DFT results

At the RPBE level, N segregant at the Σ11 (113)[11̄0] STGB in fcc Ag (0.70 nm² per solute atom) (remark: the same calculation in r2SCAN missed its lab check) shows an E_seg at the most stable segregation site, relative to an interstitial site in bulk Ag (negative if bound) of -0.26 eV.